According to r2SCAN+rVV10, PH3 on C(111):H (diamond, one H per topmost C) (molecularly adsorbed at 1.14 per nm²) has an adsorption-induced deformation energy of the surface of 0.00 eV, a ΔE_def of the adsorbate of 0.00 eV, an adsorbate-surface interaction energy relative to the deformed fragments of -0.17 eV, an E_c^nl contribution to E_ads of -0.12 eV, a zero-point energy change upon adsorption (ΔZPE) of 0.02 eV and a highest-frequency harmonic mode of the adsorbate of 2396 cm^-1.
According to RPBE//r2SCAN+rVV10, the reaction O-Zr(C5H5)(NMe2)2* + H2O → O-Zr(C5H5)(NMe2)(OH)* + HNMe2 (co-reactant's ligand exchange; following O-H* + ZrCp(NMe2)3 → O-Zr(C5H5)(NMe2)2* + HNMe2; the grafted Zr is bonded to two O and one OH of the surface) on hydroxylated m-HfO2(001) slab carrying 7.6 bridging OH groups per square nanometre (slab area 1.06 nm² per cell) (remark: r2SCAN+rVV10 missed its lab check on barriers; a higher saddle may lie on the way; the barrier may be largely the molecule's release from another site; the path ends above the lowest product, and the step's own rise may be far lower) has an effective activation barrier E_eff (maximum height of any state above any preceding state, desorption included) of 0.84 eV.
At the LC-ωPBE-D3(BJ)/SMD//B3LYP-D4 level, the aqueous cleavage of the Ti-N bond of TiF3-NHTi(OH)3 (a cluster model of the oxidised surface of a nitride of Ti) by H2O2 (keeping its O-O bond) (3 further explicit waters, etchant at 1 mol/L, a path on which the metal first binds the new group) (remark: this method missed its lab check; includes the metal's uptake of water; the metal may hold too few waters; forms with a further bridge, which can be much lower, were left out) shows a free-energy change from the separated reactants to the third intermediate at 25 °C (scissile bond intact, incoming non-water group coordinated to the metal) of -98.3 kJ/mol, a Gibbs free energy of the fourth transition state (Ti-N bond cleavage) relative to the separated reactants at 25 °C of -76.7 kJ/mol and a Gibbs free energy of the product complex relative to the separated reactants at 25 °C of -172.9 kJ/mol.
According to rev-vdW-DF2, outward diffusion of C at the Mo(111) surface (1.9 C atoms/nm², from its most stable site 2.15 to 4.3 Å deep to that up to 2.15 Å deep) (remark: this method missed its lab check) has an overall barrier height excluding zero-point energy of 1.64 eV, a ΔE_ZPE (transition state minus initial state) of -0.04 eV and a ν_0(300 °C) of 8.6e+12 s⁻¹.
At the DD-PBE0 on HSE06 geometries level, O on P's site next to Zn on Ga's site in zinc-blende GaP (space group F-43m) (charge -1, spin 1/2, about Cs symmetry, nucleus: P with 4 Ga at 2.35 to 2.38 Å, 2.38 Å from the atom with the most spin, mean of 2 alike) (remark: this charge is never the stable one; the isotropic part lacks core polarization) shows a ³¹P isotropic hyperfine interaction a_iso of 104 MHz and an axial hyperfine parameter b of phosphorus-31 (with A∥ = a + 2b) of 14.1 MHz.
According to r2SCAN on r2SCAN+rVV10 geometries, an isolated slab with 6 metal-atom layers built from bulk P21/c HfO2 in the (001) orientation (2×1 supercell, non-passivated, 1 Mg_Hf and 1 V_O in each 53 Å² cell, dopants placed in the interior (middle) layers) (remark: not checked against measurements) has a ΔE_sol for host + rock-salt MgO → Mg-doped host + monoclinic HfO2 of 2.048 eV per Mg and a magnitude of the dopant-induced change in the vacuum potential step across the slab of 0.63 eV.
At the r2SCAN meta-GGA level, an O atom (bonded to 3 Ga; 2.62 Å from the defect) at an O vacancy (charge 0; the missing O was bonded to 3 Ga; nearest metals Ga at 1.4 Å, Ga at 1.5 Å, Ga at 2.3 Å, Ga at 3.3 Å and Ga at 3.3 Å) in amorphous Ga2O3 (remark: such values missed their lab check; a learned potential made the glass) shows a ¹⁷O quadrupole coupling C_Q (eQV_zz/h) of 5.40 MHz and a η_Q of 0.38.
At the binary-encounter-Bethe (BEB) theory on G0W0 levels//ωB97X-D3(BJ) level, gaseous IrCp(OH2) (name: aqua(cyclopentadienyl)iridium) (remark: not checked against measurements; a ground state's spin is unsure) shows a maximum total electron-impact ionization cross section of 25.6 Å² and an incident electron energy at maximum ionization cross section of 66 eV.